First-principles data

With DFT-HSE06, we obtain for Al3Pd4Ti (11-20) (R-3m, No. 166) (thickness t = 6.5 Å) a N(E) within ~0.2 eV of EF of 0.392 states/eV per atom.
With DFT-PBEsol, we obtain for UPS (P4/nmm, No. 129) a N(E) within ~0.2 eV of EF of 1.616 states/eV per atom, a spin polarisation in the vicinity of the Fermi level of 69.84 % and a largest atomic spin magnetic moment of 1.618 Bohr magnetons. Experimentally, it has an ordered moment of 1.6 μB (ZrSiS type, for U).
With PBEsol+SOC, we obtain for NiCoB (010) (Fdd2, No. 43) (thickness t = 4.6 Å) a N(E) within ~0.2 eV of EF of 0.917 states/eV per atom, a largest atomic spin magnetic moment of 0.714 Bohr magnetons and a maximum absolute site-resolved orbital moment m_orb of 0.038 Bohr magnetons.
With SG4, we obtain for Nb3Ta10 (010) (P-1, No. 2) (thickness t = 10.8 Å) a N(E) within ~0.2 eV of EF of 1.270 states/eV per atom.
Calculations on Zn3PtY3Si2 (10-10) (P-62m, No. 189) (thickness t = 5.9 Å) with DFT (LDA) (remark: doubtful) yield a N(E) within ~0.2 eV of EF of 0.536 states/eV per atom.
Calculations on PtRh2Mn3 (10-10) (P-3m1, No. 164) (thickness t = 7.4 Å) with DFT-HSE06 yield a N(E) within ~0.2 eV of EF of 0.241 states/eV per atom, a spin polarisation in the vicinity of the Fermi level of -4.18 % and a largest atomic spin magnetic moment of 4.451 Bohr magnetons.
With TM, we obtain for PtRhW (Imm2, No. 44) a N(E) within ~0.2 eV of EF of 0.580 states/eV per atom and a ⟨vF⟩ of 5.750 10⁵ m/s.
With r²SCAN+SOC, we obtain for Mg4CaBa5 (P4/mmm, No. 123) a N(E) within ~0.2 eV of EF of 1.033 states/eV per atom.
With DFT-PBEsol, we obtain for PtZrGe (001) (Pnma, No. 62) (thickness t = 11.5 Å) a N(E) within ~0.2 eV of EF of 0.555 states/eV per atom.
With DFT (LDA), we obtain for AlCoRu (001) (Cmcm, No. 63) (thickness t = 6.4 Å) a N(E) within ~0.2 eV of EF of 1.557 states/eV per atom, a spin polarisation in the vicinity of the Fermi level of -13.90 % and a largest atomic spin magnetic moment of 1.309 Bohr magnetons.
With DFT-r2SCAN, we obtain for Al3Cu3Ni2 (10-10) (P-62m, No. 189) (thickness t = 11.2 Å) a N(E) within ~0.2 eV of EF of 0.482 states/eV per atom.
Calculations on Ga2PtMgSr (Imm2, No. 44) with r²SCAN+SOC yield a N(E) within ~0.2 eV of EF of 0.506 states/eV per atom.
Calculations on the (110) surface of TaMo (I4/mmm) (4.8 Å film) with DFT-HSE06 yield a N(E) within ~0.2 eV of EF of 0.725 states/eV per atom.
Calculations on a (11-20) thin film of InAuSc (thickness t ≈ 9 Å) with DFT-HSE06 yield a N(E) within ~0.2 eV of EF of 0.614 states/eV per atom.
With DFT-r2SCAN, we obtain for ZnAg2Sc (110) (P4mm, No. 99) (thickness t = 11.7 Å) a N(E) within ~0.2 eV of EF of 0.553 states/eV per atom.
Calculations on Sn2PdLa8 (001) (C2/m, No. 12) (thickness t = 12.9 Å) with AM05 yield a N(E) within ~0.2 eV of EF of 1.101 states/eV per atom.
Calculations on InTi3N (010) (C2/m, No. 12) (thickness t = 6.2 Å) with DFT-HSE06 yield a N(E) within ~0.2 eV of EF of 0.501 states/eV per atom.
Calculations on Hf2N (10-10) (P-3m1, No. 164) (thickness t = 11.1 Å) with DFT-HSE06 yield a N(E) within ~0.2 eV of EF of 0.646 states/eV per atom.
With optPBE-vdW, we obtain for the (001) surface of LaRhGe (C2/m) (20.7 Å film) a N(E) within ~0.2 eV of EF of 0.528 states/eV per atom.
With DFT-PBEsol, we obtain for Zn6Cu2Mn (010) (C2/m, No. 12) (thickness t = 7.6 Å) (remark: not the ground state; doubtful) a N(E) within ~0.2 eV of EF of 0.456 states/eV per atom and a spin polarisation in the vicinity of the Fermi level of -37.66 %.
With DFT-r2SCAN, we obtain for AlScYMg (110) (F-43m, No. 216) (thickness t = 10.0 Å) a N(E) within ~0.2 eV of EF of 0.862 states/eV per atom.
With WC, we obtain for In2Ni2Sr (110) (C2/m, No. 12) (thickness t = 11.4 Å) a N(E) within ~0.2 eV of EF of 0.729 states/eV per atom.
Calculations on PtTaSe2Te2 (Pm, No. 6) with DFT-r2SCAN (remark: doubtful: the average over energy may be far from the value at the Fermi level itself, and can even change the other way) yield a N(E) within ~0.2 eV of EF of 0.511 states/eV per atom.
With DFT-r2SCAN, we obtain for Al4Ir5Hf (110) (P4/mmm, No. 123) (thickness t = 8.4 Å) a N(E) within ~0.2 eV of EF of 0.561 states/eV per atom.